compound, space group, case, functional, result
K2TlTaSe4, I-42m, -, rev-vdW-DF2, wavenumber of the lowest-lying optical phonon at the Brillouin zone centre (negative if imaginary) 34.50 1/cm
Zr₆CSb, "R3̄, No. 148", -, optB88-vdW, electronic density of states near the Fermi level (within about 0.2 eV) 0.732 states/eV per atom
CrNb₆, "C2/m, No. 12", -, HSE12s, volume per atom 17.0 A^3/atom
GaAlBaSiSe₆, "P1, No. 1", -, r2SCAN, mean bond length at the Al site for 4-fold coordination 2.393 Å
ordered Cd₀.₂₅Mg₀.₇₅S₀.₇₅Se₀.₂₅, "Pmm2, No. 25", -, r2SCAN+D3(BJ), electron effective mass m* 0.26 m_e
InLaO₃, "P6₃/mmc, No. 194", under uniaxial strain of -1% in the [112̄0] direction, HSE06, computed E_gap 3.67 eV
M'-type TaGdO₄, -, ε_biax = -1% in the (001) plane, r2SCAN0, computed E_gap 6.85 eV
LaHS₂, "P2₁/m, No. 11", -, BLYP, formation energy -1.60 eV atom⁻¹